Simulation summary

1. Ni2PtSi (I4/mcm, No. 140): r²SCAN Drude plasma frequency 2.55 eV, rms electron group velocity at EF 3.40 ×10⁵ m/s, product of resistivity and mean free path 27.3 ×10⁻¹⁶ Ω m², lowest plasma frequency ωp 2.03 eV, Drude plasma energy (maximum over directions) 2.77 eV, figure of merit ρλ along the optimal transport axis 24.1 ×10⁻¹⁶ Ω m²
2. K2YIO6 (Fm-3m, No. 225): r²SCAN calculated direct gap Eg,dir with spin-orbit coupling included 3.12 eV
3. La2ScPd3Al4 (P-4m2, No. 115): r²SCAN interband part of Im ε(ω) at a photon energy of 3 eV 7.7, interband part of Im ε(ω) at a photon energy of 5 eV 5.9
4. NpNiSn (Pnma, No. 62): r²SCAN V/N 20.9 Å³/atom